Simulation summary

harmonic transition-state theory on rev-vdW-DF2 predicts that CCHCH₂CCCHCHC(a) → CCH₂CHC(a) + CCHCHC(a) on the ruthenium (0001) surface (remark: this method missed its lab check on barriers; close to its periodic image, so may depend on the cell's size) has a base-10 logarithm of the forward reaction rate constant in s⁻¹ at 200 °C of 4.6, a base-10 logarithm of the forward reaction rate constant in s⁻¹ at 300 °C of 6.1, a base-10 logarithm of the forward reaction rate constant in s⁻¹ at 400 °C of 7.2 and a log10 of the reverse reaction rate per site in s⁻¹ at unit coverages and 300 °C of 1.1.
harmonic transition-state theory on r2SCAN+rVV10//rev-vdW-DF2 predicts that the loss of one Cl atom from adsorbed MoCl₄ to the Mo(110) surface, leaving MoCl₃* and Cl*, at an oxygen precoverage of 10.7 atoms per nm² (1.12 nm² cell) (remark: the same calculation in rev-vdW-DF2 missed its lab check on clean surfaces' barriers; it may split as it lands; a ligand has nearly left the adsorbed molecule; the layer has a lower arrangement that the search missed; may be too fast, as any rise to the separated fragments isn't counted) has a base-10 logarithm of the forward reaction rate constant in s⁻¹ at 200 °C of 12.1, a base-10 logarithm of the forward reaction rate constant in s⁻¹ at 300 °C of 12.1 and a base-10 logarithm of the forward reaction rate constant in s⁻¹ at 400 °C of 12.2.
harmonic transition-state theory on optB88-vdW//rev-vdW-DF2 gives the splitting of surface-bound NO into adsorbed nitrogen and oxygen atoms on Rh(211) (remark: the same calculation in rev-vdW-DF2 missed its lab check on barriers) a base-10 logarithm of the forward reaction rate constant in s⁻¹ at 200 °C of 6.2, a base-10 logarithm of the forward reaction rate constant in s⁻¹ at 300 °C of 7.2, a base-10 logarithm of the forward reaction rate constant in s⁻¹ at 400 °C of 7.9 and a log10 of the reverse reaction rate per site in s⁻¹ at unit coverages and 300 °C of -1.4.
harmonic transition-state theory on optB88-vdW//rev-vdW-DF2 predicts that the dissociation of adsorbed H₂ into 2 adsorbed H atoms on Ir(111) at an EtCp coverage of 1.2 nm⁻² (1.61 nm² cell) (remark: the same calculation in rev-vdW-DF2 missed its lab check on clean surfaces' barriers; the saddle is mainly another motion than the bond's breaking) has a base-10 logarithm of the forward reaction rate constant in s⁻¹ at 200 °C of 10.6, a base-10 logarithm of the forward reaction rate constant in s⁻¹ at 300 °C of 10.9, a base-10 logarithm of the forward reaction rate constant in s⁻¹ at 400 °C of 11.1, a log10 of the reverse reaction rate per site in s⁻¹ at unit coverages and 300 °C of 8.9 and a log10 γ (reaction probability per gas-phase collision with the surface, no blocking by the layer, 300 °C) of -1.0.
harmonic transition-state theory on rev-vdW-DF2 gives the elementary step *Al(N(CH₃)₂)F₂ → *Al(N(CH₃)₂)F + *F on NiAl(110) (Al/Ni-terminated) (remark: this method missed its lab check on barriers) a base-10 logarithm of the forward reaction rate constant in s⁻¹ at 200 °C of 5.3, a base-10 logarithm of the forward reaction rate constant in s⁻¹ at 300 °C of 6.8, a base-10 logarithm of the forward reaction rate constant in s⁻¹ at 400 °C of 7.8, a log10 of the reverse reaction rate per site in s⁻¹ at unit coverages and 300 °C of 12.2 and a log10 of the reaction probability per gas-surface collision at 300 °C of 0.0.